Calculated properties

| Formula | Space group | Functional | Reflectivity at 450 nm [%] | Reflectivity at 550 nm [%] | Reflectivity at 633 nm [%] | Reflectivity at 650 nm [%] |
|---|---|---|---|---|---|---|
| Cu2OSe | Cmcm | r²SCAN | 44 | 53 | 51 | 51 |
| Ca2RhGa3 | P63/mmc | r²SCAN | 54 | 54 | 54 | 55 |